Within a learned potential, on slabs that it relaxed and DFT didn't, InPt₂Ca₂ (C2/c, #15) is found to have an area-weighted surface energy of the Wulff shape (MLIP-relaxed slabs, no DFT relaxation) of 1.20 J/m², a relative area of the predominant {hkl} family on the equilibrium crystal shape (ECS), from MLIP-optimized slabs without DFT reoptimization of 15 %, an equilibrium morphology flatness from MLFF-optimised slabs without DFT re-optimisation of 1.02, an equilibrium morphology elongation (slabs optimised with an ML potential, not with DFT) of 1.1 and an equilibrium morphology sphericity (slabs optimised by ML potential, not by DFT) of 0.97.
Ni3V2O8 (Cmce) was studied in a learned potential, on slabs that it relaxed and DFT didn't, where its area-weighted surface energy of the Wulff shape (MLIP-relaxed slabs, no DFT relaxation) equals 1.18 J/m², its relative area of the predominant {hkl} family on the equilibrium crystal shape (ECS), from MLIP-optimized slabs without DFT reoptimization equals 37 %, its equilibrium morphology flatness from MLFF-optimised slabs without DFT re-optimisation equals 1.03, its equilibrium morphology elongation (slabs optimised with an ML potential, not with DFT) equals 1.088 and its equilibrium morphology sphericity (slabs optimised by ML potential, not by DFT) equals 0.95.
Within a learned potential, on slabs that it relaxed and DFT didn't, Zr2Rh (I4/mcm) is found to have an area-weighted surface energy of the Wulff shape (MLIP-relaxed slabs, no DFT relaxation) of 2.07 J/m², a relative area of the predominant {hkl} family on the equilibrium crystal shape (ECS), from MLIP-optimized slabs without DFT reoptimization of 50.9 %, an equilibrium morphology flatness from MLFF-optimised slabs without DFT re-optimisation of 1, an equilibrium morphology elongation (slabs optimised with an ML potential, not with DFT) of 1.06 and an equilibrium morphology sphericity (slabs optimised by ML potential, not by DFT) of 0.98.